ωB97M-V//r2SCAN+rVV10 predicts that the reaction Ru(chd)(CO)3 → Ru(chd)(CO)2* + CO (Ru(chd)(CO)3 = tricarbonyl(1,3-cyclohexadiene)ruthenium) at a full inhibitor layer of bis(dimethylamino)dimethylsilane (bound by SiMe2(NMe2)2 + H* → SiC4H12N* + C2H7N; 0.7 per nm²) on amorphous SiO₂ with a methylated surface, used as a model of SiOCH, having 2.8 Si-CH₃ and 1.4 OH per square nanometer (1.45 nm² periodic slab model) (remark: not checked against measurements; a spectator ligand has slipped on or left its metal; from a constrained structure, not a true saddle; one patch of a glass that a learned potential made; the constraint may raise the top; the slab may have a lower form; the true top may be higher) has a transition-state level, with the zero of energy at the separated reactants of 1.49 eV, a barrier height measured from the adsorbed state of 2.19 eV and a ΔE_TS, inhibited minus uninhibited surface, each at its best site of 0.59 eV.